Calculated properties

DFT-r2SCAN gives a V<sub>3</sub>Mo<sub>3</sub>C<sub>5</sub>(131) slab in Cm, No. 8 a specific surface energy of 1.7 J/m2.
DFT-r2SCAN gives a NbW<sub>2</sub>(102) slab in I4/mmm, No. 139 a specific surface energy of 3.5 J/m2.
r2SCAN+rVV10 predicts that an AlSb(312) slab in Pa-3, No. 205 has a specific surface energy of 0.7 J/m2.
r2SCAN+rVV10 predicts that the (112) surface of Li2BeSnTe4 in I-42m (remark: may be polar) has a specific surface energy of 0.5 J/m2.